Mg4IrPtAl2 (P-6m2), +2% biaxial strain in the (0001) plane, other dimensions held
functional: HSEsol
computed band gap E_g: 0.00 eV

CdSn4S2Te3 (I4/mmm)
functional: HSE06
computed band gap E_g: 0.00 eV